With HSE, we obtain for LiTaO₃ (space group Cmcm, orthorhombic) (under biaxial strain of -3% in the (100) plane, other dimensions fixed) a calculated smallest direct gap of 5.360 eV. Experiment gives unstrained LiTaO3 (R3c) a smallest direct gap of 4.9 eV (298 K).